DFT results

## monoclinic HfO2 [P21/c], Ti on Hf's site next to interstitial Li, charge +1, atom: O with 1 Ti at 1.95 Å, 1 Li at 2.10 Å and 2 Hf at 2.15 to 2.21 Å, 2.0 Å from the defect
DFT-r2SCAN results
ground-state partial charge on oxygen from Bader analysis: -1.28 e
shift in the QTAIM atomic charge of O from its value in the defect-free crystal: 0.01 e